## two-atom system of uncharged K and Hf in free space, lowest electronic state found, relative to the separate atoms
scalar-relativistic PBE0 results
remark: not checked against measurements; lacks spin-orbit coupling, which matters here
interaction energy at a separation of 1 Å: 143.9 eV
interaction energy at a separation of 1.1 Å: 95.00 eV
interaction energy at a separation of 1.2 Å: 63.96 eV
interaction energy at a separation of 1.3 Å: 43.80 eV
interaction energy at a separation of 1.4 Å: 30.32 eV
interaction energy at a separation of 1.5 Å: 20.94 eV

## two-atom system of uncharged Y and Hg in free space, lowest electronic state found, relative to the separate atoms
scalar-relativistic LDA results
remark: not checked against measurements
interaction energy at a separation of 0.35 Å: 10514.0 eV
interaction energy at a separation of 0.4 Å: 7243.0 eV
interaction energy at a separation of 0.45 Å: 5077.0 eV
interaction energy at a separation of 0.5 Å: 3610.0 eV
interaction energy at a separation of 0.6 Å: 1963.6 eV
interaction energy at a separation of 0.7 Å: 1148.4 eV

## two-atom system of uncharged F and Y in free space, lowest electronic state found, relative to the separate atoms
scalar-relativistic ωB97M-V results
remark: not checked against measurements
interaction energy at a separation of 0.15 Å: 11526.7 eV
interaction energy at a separation of 0.2 Å: 6775.6 eV
interaction energy at a separation of 0.25 Å: 4279.4 eV
interaction energy at a separation of 0.3 Å: 2806.8 eV
interaction energy at a separation of 0.35 Å: 1909.5 eV
interaction energy at a separation of 0.4 Å: 1346.4 eV

## two-atom system of uncharged Zn and Ir in free space, lowest electronic state found, relative to the separate atoms
scalar-relativistic MP2 results
remark: not checked against measurements; lacks spin-orbit coupling, which matters here
interaction energy at a separation of 1 Å: 168.5 eV
interaction energy at a separation of 1.1 Å: 104.8 eV
interaction energy at a separation of 1.2 Å: 65.88 eV
interaction energy at a separation of 1.4 Å: 25.90 eV
interaction energy at a separation of 1.5 Å: 15.96 eV
interaction energy at a separation of 2 Å: 0.237 eV

## two-atom system of uncharged H and Ca in free space, lowest electronic state found, relative to the separate atoms
scalar-relativistic Hartree-Fock results
remark: not checked against measurements
interaction energy at a separation of 1.2 Å: 4.038 eV
interaction energy at a separation of 1.3 Å: 2.335 eV
interaction energy at a separation of 1.4 Å: 1.058 eV
interaction energy at a separation of 1.5 Å: 0.122 eV

## an isolated pair of neutral K and Kr atoms, lowest electronic state found, relative to the separate atoms
scalar-relativistic ωB97M-V results
remark: not checked against measurements
interaction energy at a separation of 0.6 Å: 733.2 eV
interaction energy at a separation of 0.7 Å: 460.8 eV
interaction energy at a separation of 0.8 Å: 305.7 eV
interaction energy at a separation of 0.9 Å: 206.9 eV
interaction energy at a separation of 1 Å: 140.7 eV
interaction energy at a separation of 1.1 Å: 97.40 eV

## two-atom system of uncharged Li and Cu in free space, lowest electronic state found, relative to the separate atoms
scalar-relativistic LDA results
remark: not checked against measurements
interaction energy at a separation of 0.3 Å: 727.7 eV
interaction energy at a separation of 0.35 Å: 492.4 eV
interaction energy at a separation of 0.4 Å: 347.2 eV
interaction energy at a separation of 0.45 Å: 253.1 eV
interaction energy at a separation of 0.5 Å: 188.7 eV
interaction energy at a separation of 0.6 Å: 108.0 eV

## two-atom system of uncharged Cr and Hf in free space, lowest electronic state found, relative to the separate atoms
scalar-relativistic CCSD(T) results
remark: not checked against measurements; lacks spin-orbit coupling, which matters here
interaction energy at a separation of 1 Å: 119.4 eV
interaction energy at a separation of 1.1 Å: 70.76 eV
interaction energy at a separation of 1.2 Å: 41.48 eV
interaction energy at a separation of 1.3 Å: 23.83 eV
interaction energy at a separation of 1.4 Å: 13.27 eV
interaction energy at a separation of 2 Å: -0.658 eV

## two-atom system of uncharged Li and Ta in free space, lowest electronic state found, relative to the separate atoms
scalar-relativistic PBE0 results
remark: not checked against measurements; lacks spin-orbit coupling, which matters here
interaction energy at a separation of 2.2 Å: -0.699 eV

## an isolated pair of neutral F and Co atoms, lowest electronic state found, relative to the separate atoms
scalar-relativistic LDA results
remark: not checked against measurements
interaction energy at a separation of 0.9 Å: 45.49 eV
interaction energy at a separation of 1 Å: 24.33 eV
interaction energy at a separation of 1.1 Å: 11.12 eV
interaction energy at a separation of 1.2 Å: 3.174 eV
interaction energy at a separation of 1.3 Å: -1.407 eV
interaction energy at a separation of 1.4 Å: -3.902 eV

## an isolated pair of neutral Ag and Sb atoms, lowest electronic state found, relative to the separate atoms
scalar-relativistic r2SCAN results
remark: not checked against measurements
interaction energy at a separation of 0.35 Å: 9036.1 eV
interaction energy at a separation of 0.4 Å: 6254.5 eV
interaction energy at a separation of 0.45 Å: 4533.7 eV
interaction energy at a separation of 0.5 Å: 3378.0 eV
interaction energy at a separation of 0.6 Å: 1923.2 eV
interaction energy at a separation of 0.7 Å: 1107.6 eV

## two-atom system of uncharged Cl and Kr in free space, lowest electronic state found, relative to the separate atoms
scalar-relativistic r2SCAN results
remark: not checked against measurements
interaction energy at a separation of 0.2 Å: 11272.4 eV
interaction energy at a separation of 0.25 Å: 6906.5 eV
interaction energy at a separation of 0.3 Å: 4494.8 eV
interaction energy at a separation of 0.35 Å: 3095.0 eV
interaction energy at a separation of 0.4 Å: 2233.3 eV
interaction energy at a separation of 0.45 Å: 1643.3 eV

## two-atom system of uncharged Mg and In in free space, lowest electronic state found, relative to the separate atoms
scalar-relativistic CCSD(T) results
remark: not checked against measurements
interaction energy at a separation of 0.2 Å: 10560.5 eV
interaction energy at a separation of 0.25 Å: 6493.6 eV
interaction energy at a separation of 0.3 Å: 4293.3 eV
interaction energy at a separation of 0.35 Å: 2997.3 eV
interaction energy at a separation of 0.4 Å: 2136.0 eV
interaction energy at a separation of 0.45 Å: 1536.5 eV

## two-atom system of uncharged As and Ir in free space, lowest electronic state found, relative to the separate atoms
scalar-relativistic r2SCAN results
remark: not checked against measurements
interaction energy at a separation of 0.8 Å: 516.7 eV
interaction energy at a separation of 0.9 Å: 316.3 eV

## two-atom system of uncharged Cl and Mn in free space, lowest electronic state found, relative to the separate atoms
scalar-relativistic MP2 results
remark: not checked against measurements; less sure, as one determinant describes the pair poorly
interaction energy at a separation of 1.5 Å: 5.301 eV
interaction energy at a separation of 1.6 Å: 2.416 eV

## an isolated pair of neutral C and Zr atoms, lowest electronic state found, relative to the separate atoms
scalar-relativistic PBE0 results
remark: not checked against measurements
interaction energy at a separation of 0.4 Å: 979.8 eV
interaction energy at a separation of 0.45 Å: 708.8 eV
interaction energy at a separation of 0.5 Å: 526.0 eV
interaction energy at a separation of 0.6 Å: 305.8 eV
interaction energy at a separation of 0.7 Å: 181.8 eV
interaction energy at a separation of 0.8 Å: 106.6 eV

## two-atom system of uncharged Hf and Pb in free space, lowest electronic state found, relative to the separate atoms
scalar-relativistic LDA results
remark: not checked against measurements; lacks spin-orbit coupling, which matters here
interaction energy at a separation of 1.2 Å: 138.5 eV
interaction energy at a separation of 1.3 Å: 91.33 eV
interaction energy at a separation of 1.4 Å: 60.21 eV
interaction energy at a separation of 1.5 Å: 39.33 eV
interaction energy at a separation of 1.6 Å: 25.18 eV
interaction energy at a separation of 1.8 Å: 9.117 eV

## two-atom system of uncharged Se and Os in free space, lowest electronic state found, relative to the separate atoms
scalar-relativistic r2SCAN results
remark: not checked against measurements; lacks spin-orbit coupling, which matters here
interaction energy at a separation of 1.1 Å: 126.0 eV
interaction energy at a separation of 1.2 Å: 77.72 eV
interaction energy at a separation of 1.3 Å: 47.18 eV
interaction energy at a separation of 1.4 Å: 27.79 eV
interaction energy at a separation of 1.5 Å: 15.44 eV
interaction energy at a separation of 1.6 Å: 7.613 eV

## two-atom system of uncharged Se and Br in free space, lowest electronic state found, relative to the separate atoms
scalar-relativistic CCSD(T) results
remark: not checked against measurements
interaction energy at a separation of 0.6 Å: 1077.8 eV
interaction energy at a separation of 0.7 Å: 597.3 eV
interaction energy at a separation of 0.8 Å: 353.0 eV
interaction energy at a separation of 0.9 Å: 221.2 eV
interaction energy at a separation of 1 Å: 144.0 eV
interaction energy at a separation of 1.1 Å: 95.05 eV

## two-atom system of uncharged Mn and Ga in free space, lowest electronic state found, relative to the separate atoms
scalar-relativistic r2SCAN results
remark: not checked against measurements
interaction energy at a separation of 1.2 Å: 38.40 eV
interaction energy at a separation of 1.3 Å: 24.18 eV
interaction energy at a separation of 1.4 Å: 15.10 eV
interaction energy at a separation of 1.5 Å: 9.299 eV
interaction energy at a separation of 1.6 Å: 5.538 eV
interaction energy at a separation of 1.8 Å: 1.518 eV

## two-atom system of uncharged Ag and Ir in free space, lowest electronic state found, relative to the separate atoms
scalar-relativistic CCSD(T) results
remark: not checked against measurements; lacks spin-orbit coupling, which matters here
interaction energy at a separation of 1.8 Å: 6.769 eV
interaction energy at a separation of 2 Å: 1.383 eV
interaction energy at a separation of 2.2 Å: -0.852 eV
interaction energy at a separation of 2.4 Å: -1.619 eV

## two-atom system of uncharged Fe and Sr in free space, lowest electronic state found, relative to the separate atoms
scalar-relativistic CCSD(T) results
remark: not checked against measurements
interaction energy at a separation of 1 Å: 105.6 eV
interaction energy at a separation of 1.1 Å: 65.24 eV
interaction energy at a separation of 1.2 Å: 40.89 eV
interaction energy at a separation of 1.3 Å: 25.80 eV
interaction energy at a separation of 1.4 Å: 16.46 eV
interaction energy at a separation of 1.5 Å: 10.78 eV

## two-atom system of uncharged Te and Ta in free space, lowest electronic state found, relative to the separate atoms
scalar-relativistic Hartree-Fock results
remark: not checked against measurements
interaction energy at a separation of 0.4 Å: 8285.5 eV
interaction energy at a separation of 0.45 Å: 5714.6 eV
interaction energy at a separation of 0.5 Å: 4070.7 eV
interaction energy at a separation of 0.6 Å: 2221.3 eV
interaction energy at a separation of 0.7 Å: 1273.7 eV
interaction energy at a separation of 0.8 Å: 754.1 eV

## two-atom system of uncharged F and Os in free space, lowest electronic state found, relative to the separate atoms
scalar-relativistic ωB97M-V results
remark: not checked against measurements; lacks spin-orbit coupling, which matters here
interaction energy at a separation of 1.4 Å: 2.463 eV
interaction energy at a separation of 1.5 Å: -1.073 eV
interaction energy at a separation of 1.6 Å: -2.946 eV

## an isolated pair of neutral Cr and Cs atoms, lowest electronic state found, relative to the separate atoms
scalar-relativistic CCSD(T) results
remark: not checked against measurements; less sure, as one determinant describes the pair poorly
interaction energy at a separation of 3 Å: -0.586 eV

## two-atom system of uncharged V and Sb in free space, lowest electronic state found, relative to the separate atoms
scalar-relativistic PBE0 results
remark: not checked against measurements
interaction energy at a separation of 0.25 Å: 11834.2 eV
interaction energy at a separation of 0.3 Å: 7611.9 eV
interaction energy at a separation of 0.35 Å: 5132.0 eV
interaction energy at a separation of 0.4 Å: 3596.3 eV
interaction energy at a separation of 0.45 Å: 2608.4 eV
interaction energy at a separation of 0.5 Å: 1933.2 eV

## two-atom system of uncharged Be and Tl in free space, lowest electronic state found, relative to the separate atoms
scalar-relativistic LDA results
remark: not checked against measurements
interaction energy at a separation of 0.15 Å: 9330.7 eV
interaction energy at a separation of 0.2 Å: 5183.6 eV
interaction energy at a separation of 0.25 Å: 3208.5 eV
interaction energy at a separation of 0.3 Å: 2121.2 eV
interaction energy at a separation of 0.35 Å: 1451.3 eV
interaction energy at a separation of 0.4 Å: 1019.9 eV

## two-atom system of uncharged Ga and Br in free space, lowest electronic state found, relative to the separate atoms
scalar-relativistic Hartree-Fock results
remark: not checked against measurements
interaction energy at a separation of 2 Å: -1.988 eV

## two-atom system of uncharged Rb and Sr in free space, lowest electronic state found, relative to the separate atoms
scalar-relativistic Hartree-Fock results
remark: not checked against measurements
interaction energy at a separation of 0.3 Å: 8927.7 eV
interaction energy at a separation of 0.35 Å: 5998.6 eV
interaction energy at a separation of 0.4 Å: 4171.2 eV
interaction energy at a separation of 0.45 Å: 3032.8 eV
interaction energy at a separation of 0.5 Å: 2244.9 eV
interaction energy at a separation of 0.6 Å: 1208.2 eV

## an isolated pair of neutral Cu and Se atoms, lowest electronic state found, relative to the separate atoms
scalar-relativistic PBE0 results
remark: not checked against measurements
interaction energy at a separation of 2 Å: -2.418 eV

## two-atom system of uncharged I and Bi in free space, lowest electronic state found, relative to the separate atoms
scalar-relativistic LDA results
remark: not checked against measurements
interaction energy at a separation of 0.4 Å: 9298.3 eV
interaction energy at a separation of 0.45 Å: 6549.3 eV
interaction energy at a separation of 0.5 Å: 4774.4 eV
interaction energy at a separation of 0.6 Å: 2682.2 eV
interaction energy at a separation of 0.7 Å: 1567.7 eV
interaction energy at a separation of 0.8 Å: 963.4 eV

## an isolated pair of neutral Be and Xe atoms, lowest electronic state found, relative to the separate atoms
scalar-relativistic PBE0 results
remark: not checked against measurements
interaction energy at a separation of 2.6 Å: 0.588 eV
interaction energy at a separation of 2.8 Å: 0.353 eV
interaction energy at a separation of 3 Å: 0.204 eV
interaction energy at a separation of 3.25 Å: 0.096 eV
interaction energy at a separation of 3.5 Å: 0.039 eV
interaction energy at a separation of 3.75 Å: 0.011 eV